{"formula": "the reaction MoH2Cp2* + H* → MoHCp2* + H2* on Mo(110)", "xc": "RPBE//rev-vdW-DF2", "remark": "this method puts whole depositions too far uphill", "reaction energy (each species adsorbed separately) [eV]": -0.72}
{"formula": "reaction Rh(EtCp)* + O* → Rh(cyclo[C(CHCH3)CHCHCHCH])* + OH* on Rh(211)", "xc": "rev-vdW-DF2", "remark": "this method puts whole depositions too far uphill", "reaction energy (each species adsorbed separately) [eV]": -0.46}
{"formula": "elementary step *HI → *H + *I on the Al/Ni-terminated (110) surface of NiAl", "xc": "RPBE//rev-vdW-DF2", "remark": "not checked against measurements", "reaction energy (each species adsorbed separately) [eV]": -1.32}
{"formula": "CH2CHCHC(ads) → CHCHCHC(ads) + H(ads) on the Ru(0001) surface", "xc": "rev-vdW-DF2", "remark": "not checked against measurements", "reaction energy (each species adsorbed separately) [eV]": -0.47}
{"formula": "otherwise Cl-saturated Si(001)(2×1)", "case": "reaction H* + H* → H2(g) (recombinative desorption) at the two atoms of one dimer (Si-H and Ge-H), 2.36 nm² slab cell", "xc": "ωB97M-V//r2SCAN+rVV10 with a CCSD(T) cluster correction", "remark": "not checked against measurements; other bonds change too; the surface rearranged as it relaxed", "reaction energy (to the separated products) [eV]": 1.95, "reaction energy (to the adsorbed products, before desorption) [eV]": 1.85, "desorption energy of the gaseous product [eV]": 0.10}
{"formula": "PF3(ads) → PF2(ads) + F(ads) on RhAl(110) with mixed Al/Rh termination", "xc": "RPBE//rev-vdW-DF2", "remark": "not checked against measurements", "reaction energy (each species adsorbed separately) [eV]": -0.15}
{"formula": "the reaction CH3CH(CH3)OH* → CH3C(CH3)OH* + H* on Ir(111)", "xc": "rev-vdW-DF2", "remark": "not checked against measurements", "reaction energy (each species adsorbed separately) [eV]": -0.17}
{"formula": "Si(111):H with one H per top Si", "case": "etch step (*Si)SiHF2 → *SiF + SiHF(g) (SiHF leaving), lateral cell area of 1.15 nm²", "xc": "rev-vdW-DF2//r2SCAN+rVV10", "remark": "r2SCAN+rVV10 missed its lab check on desorption", "reaction energy (to the separated products) [eV]": 2.60}
{"formula": "bare Cu(111)", "case": "reaction Ru(tmm)(CO)3 → Ru(tmm)(CO)2* + CO* (Ru(tmm)(CO)3 = tricarbonyl(trimethylenemethane)ruthenium) at a full inhibitor layer of acetylacetone (enol) (bound by Hacac → C5H7O2* + ½ H2; 2.7 per nm²), less one molecule per cell,, 1.48 nm² cell", "xc": "r2SCAN+rVV10", "remark": "not checked against measurements; the inhibitors move aside, over an unknown barrier", "reaction energy (from the separated reactants to the adsorbed products) [eV]": -1.48}
{"formula": "dissociation of adsorbed CHNH2 into adsorbed CNH2 and an adsorbed H atom on Si-terminated MnP-type RhSi(011) (axes b < a < c)", "xc": "r2SCAN+rVV10//rev-vdW-DF2", "remark": "not checked against measurements", "reaction energy (each species adsorbed separately) [eV]": 0.53}
{"formula": "a-HfO2 slab with 6.7 surface OH per nm²", "case": "reaction HfI4 → HfI3* + I*, lateral cell area: 1.19 nm²", "xc": "r2SCAN+rVV10", "remark": "not checked against measurements; one patch of a glass that a learned potential made", "reaction energy (from the separated reactants to the adsorbed products) [eV]": -2.54}
{"formula": "methylated amorphous SiO2 (a model of SiOCH), with 2.8 Si-CH3 and 1.4 OH per nm², carrying the product of O-H* + Ru(C6H6)(chd) → O-Ru(C6H6)(chd·H)*", "case": "reaction Ru(C6H6)(chd·H)* + H2 → RuH(C6H6)(chd·H)* + H* (with that H on an atom that held the fragment), 1.45 nm² cell", "xc": "r2SCAN+rVV10", "remark": "not checked against measurements; a product has no bond to the surface, and might desorb; one patch of a glass that a learned potential made; other bonds change too; the slab may have a lower form", "reaction energy (from the separated reactants to the adsorbed products) [eV]": -0.41}
{"formula": "the reaction SiCl* + H* → HCl* + Si* on Si-terminated tetragonal MoSi2(112)", "xc": "optB88-vdW//rev-vdW-DF2", "remark": "not checked against measurements; the surface itself rearranges", "reaction energy (each species adsorbed separately) [eV]": 1.19}
{"formula": "Cu2O(100) with a bridging OH density of 5.6 nm⁻², as a model of the native oxide on Cu", "case": "reaction O-H* + MoCl5 → O-MoCl4* + HCl at a full inhibitor layer of (dimethylamino)trimethylsilane (bound by SiMe3(NMe2) + H* → SiC3H9* + C2H7N; 2.8 per nm²), lateral cell area: 1.43 nm²", "xc": "HSE06-D3(BJ)//r2SCAN+rVV10", "remark": "not checked against measurements", "reaction energy (from the separated reactants to the separated products) [eV]": 0.41}
{"formula": "the reaction CH3CH(CH3)NC(CH2)NCH(CH3)CH3* → CH3CH(CH3)NCCH2* + CH3CH(CH3)N* on Si-terminated NiSi2(111)", "xc": "optB88-vdW//rev-vdW-DF2", "remark": "not checked against measurements", "reaction energy (each species adsorbed separately) [eV]": 0.41}
{"formula": "reaction SiH3SiH2SiH2* → SiH2SiH2* + SiH3* on Si/Ti-terminated C54-TiSi2(131) (axes a < b < c)", "xc": "rev-vdW-DF2", "remark": "not checked against measurements; a bond is so stretched that an adsorbate may be little more than its pieces", "reaction energy (each species adsorbed separately) [eV]": -0.60}
{"formula": "dissociation of adsorbed CH2CHCHC into CHCHCHC* and H* on Si-terminated t-WSi2(112) (tetragonal)", "xc": "RPBE//rev-vdW-DF2", "remark": "not checked against measurements; the surface itself rearranges", "reaction energy (each species adsorbed separately) [eV]": 0.42}
{"formula": "BH2OH(ads) → BHOH(ads) + H(ads) on the W(110) surface", "xc": "rev-vdW-DF2", "remark": "not checked against measurements", "reaction energy (each species adsorbed separately) [eV]": -0.10}
{"formula": "decomposition of surface-bound SiH to H* and Si* on Si-terminated TaSi2 (10-12)", "xc": "r2SCAN+rVV10//rev-vdW-DF2", "remark": "not checked against measurements", "reaction energy (each species adsorbed separately) [eV]": 0.01}
{"formula": "reaction OH* → H* + O* on Al-terminated RuAl(100) precovered with 20.5 O per nm²", "case": "simulation cell of 1.07 nm² in the surface plane", "xc": "RPBE//rev-vdW-DF2", "remark": "not checked against measurements; the surface itself rearranges; the layer rearranges into a higher form than its reference, and a lower one may exist; an adsorbed state may be short-lived; the layer has a lower arrangement that the search missed; may include a further rebuilding of the surface", "reaction energy (each species adsorbed separately) [eV]": 0.61}